Calculated properties

Compound, Symmetry, Theory, Remark, "Energy of mixing ΔE_mix (reference states: Ga3Al5Sb8 and Ga3Al5As8, both in space group Cm) [meV atom⁻¹]"
monoclinic ordered Ga0.375Al0.625Sb0.375As0.625, Cm, TPSS, doubtful: it includes the strain energy of another functional's geometry, 34.54